Simulation summary

DFT (r2SCAN) gives the (110) surface of LaScZn2 (P4/mmm) (9.7 Å film) (remark: doubtful) a density of electronic states g(E) within roughly 0.2 eV on either side of the Fermi level of 1.000 states/eV per atom.